We ran r2SCAN meta-GGA on interstitial Cl in amorphous InGaZnO4 (cooled at 3 K/ps) (at a site where it rests at charge -1 as a chloride ion, with Cl bonded to Ga at 2.47 Å, In at 2.55 Å, Zn at 2.75 Å, Fermi level at the conduction band minimum, against ½Cl2) (remark: a learned potential made the glass; not checked against measurements; one site in one model; includes a lasting rearrangement of the glass) and found that its formation energy at charge -1 is -0.78 eV.
We ran r²SCAN+rVV10 on the etch step (*Ge)GeCl3 → *GeCl + GeCl2(g) (GeCl2 leaving; once the site has reacted with 2 Cl2) on Ge(100)-(2×1), with one Cl on each dimer atom (1.28 nm² cell) (remark: includes the strain of a crowded layer) and found that its ZPE correction to the activation energy is -0.02 eV and its ZPE(separated products) − ZPE(reactants) is -0.04 eV.
When the Cr_Ge defect in zinc-blende GeSi (ordered structure, neutral charge state, 2 unpaired electrons, defect concentration 1×10²⁰ cm⁻³) is calculated with HSE06 (partly with r²SCAN force constants) + T-matrix and Boltzmann transport (remark: the same calculation in r2SCAN missed its lab check; leaves out scattering by the defect's spin or reorientation; from a small supercell, whose images affect the defect strongly; the real, disordered material conducts heat much less well), the mean rate of pure mass-difference scattering of phonons by defects at 0.5 THz is 0.00076 ns⁻¹, the mean rate of pure mass-difference scattering of phonons by defects at 1 THz is 0.013 ns⁻¹, the mean rate of pure mass-difference scattering of phonons by defects at 1.5 THz is 0.071 ns⁻¹, the mean rate of pure mass-difference scattering of phonons by defects at 2 THz is 0.28 ns⁻¹, the mean rate of pure mass-difference scattering of phonons by defects at 3 THz is 3.6 ns⁻¹ and the mean rate of pure mass-difference scattering of phonons by defects at 4 THz is 10 ns⁻¹.
We ran r2SCAN meta-GGA on an O atom (bonded to 1 In, 1 Ga and 2 Zn; 3.15 Å from the defect) at interstitial H (charge -1; as H on metal; nearest metals Zn at 1.7 Å, Zn at 1.7 Å, Zn at 2.7 Å, In at 2.9 Å and Zn at 3.0 Å) in amorphous In-Ga-Zn oxide (In:Ga:Zn = 1:1:2) (remark: not checked against measurements; a learned potential made the glass; usually not the lowest form at this charge; without the cell's charged background, about 0.2 eV higher per unit of positive charge; with the core hole its sign may differ) and found that its O 1s binding energy shift without final-state effects, relative to the O average in the defect-free film is -0.27 eV and its initial-state oxygen 1s core-electron binding energy minus that of the same atom without the defect is 0.00 eV.
When polar orthorhombic (Pca21) ZrO₂ with Sc on 18.8% of the cation sites and compensating vacancies on 4.69% of the O sites (zero external stress, single Zr₂₆Sc₆O₆₁ SQS cell, concerted ferroelectric switching by O migration across the cation layers via Pbcm) is calculated with r2SCAN meta-GGA (remark: the same calculation in r2SCAN+rVV10 missed its lab check; a more distorted form of the stress-free polar phase is lower; real films switch at far lower fields), the intrinsic Ec from the steepest slope of the path (forward) is 16.5 MV/cm and the homogeneous-switching coercive field from the path's steepest slope, backward is 16.2 MV/cm.
We ran r²SCAN-D4//ωB97X-D3(BJ) on the gas-phase oxidative addition Ru(chd)(CO)2 + HCl → RuH(chd)Cl(CO)2 (chd: 1,3-cyclohexadiene) (remark: the same calculation in ωB97M-V missed its lab check on transition metals' reaction enthalpies; the path may end in a higher isomer of the product) and found that its enthalpy of reaction at 298 K is -99.8 kJ/mol.
When EtSH adsorbed on bare anatase TiO2(101) (adsorbed as the whole molecule, 0.86 per square nanometre) is calculated with rev-vdW-DF2//r²SCAN+rVV10 (remark: not checked against measurements), the adsorption energy, negative when adsorption is favourable is -0.89 eV.
When the Al-Sc compound Al₃Sc [Pm-3m] (L1_2 structure, uniaxial tension along [100], all other stress components relaxed) is calculated with r2SCAN meta-GGA, the smallest Christoffel matrix eigenvalue ρv² over all directions at 10% tensile strain is 16.1 GPa and the smallest Christoffel matrix eigenvalue ρv² over all directions at 12.5% tensile strain is -0.5 GPa.